Calculated properties

formula & case & method & remark & lower limit of log_10[R$_{uptake}$(Cu(111))/R$_{uptake}$(SiO$_2$)] at 150 °C & lower limit of log_10[R$_{uptake}$(Cu(111))/R$_{uptake}$(SiO$_2$)] at 250 °C & upper bound on log10 of the uptake-rate ratio, Cu(111) to SiO$_2$, at 150 °C & upper bound on log10 of the uptake-rate ratio, Cu(111) to SiO$_2$, at 250 °C \\
\hline
clean Cu(111) compared with amorphous SiO$_2$ with an OH density of 4.1 nm⁻² & initial uptake of dichlorobis(cyclopentadienyl)hafnium after the inhibitor (dimethylamino)trimethylsilane (100 Pa; a layer with a one-molecule gap in each cell wherever it stays), at 10 Pa precursor & transition-state theory on r²SCAN+rVV10 (no better than guessing on published processes) & this method missed its lab check on sticking probabilities; first steps on ideal surfaces, not a film's selectivity; one patch of a glass that a learned potential made; the limits are for a further step that takes 1 s or no time; the reference surface relaxed to a lower form; the slab has a lower form; this approach missed its lab check on selectivity; uptake on Cu(111) may be too high; uptake on SiO2 may be too high & 11.3 & 7.2 & 14.5 & 12.5 \\